First-principles data

Task: estimate the GGA-PBEsol result for a kink in the step along [1-11] on the (110) surface of W (Im-3m) (unreconstructed, from the vicinal (11 7 -2) surface with kinks 7.3 Å apart and terraces 8.7 Å wide) (remark: not checked against measurements; depends on the convention for the step's length, here its perpendicular projection).
Answer: kink formation energy of one of its two sorts of kink 595 meV

Task: estimate the LDA on rescaled PBEsol geometries result for a kink in a close-packed, triangular-microfaceted step of type B bounding the (111) terrace of Pt (platinum) (Fm-3m) (from the unreconstructed (13 15 7) vicinal surface, kink spacing 9.7 Å, terrace width 8.0 Å) (remark: the same calculation in r2SCAN+rVV10 missed its lab check; not converged with the slab's thickness or the k-mesh).
Answer: formation energy per kink 320 meV, average distance between independent, thermally generated kinks as estimated at 25 °C 35000 nm, average distance between independent, thermally generated kinks as estimated at 200 °C 350 nm and average distance between independent, thermally generated kinks as estimated at 400 °C 35 nm